Calculations on H incorporated on the O sublattice in rutile GeO2 with HSE06 yield a H–Ge nearest-neighbour bond length for charge +1 of 1.84 angstrom and an off-centre displacement of the H atom at charge +1 of 0.12 angstrom.